Computed values

Within MACE-MPA-0 (machine-learned potential), Ir8Zr [I4/mmm] is found to have a formation energy of -0.23 eV per atom.
Within r2SCAN, CHf2Mn2Si2 [I4/mmm] (remark: doubtful) is found to have a formation energy of -0.56 eV per atom.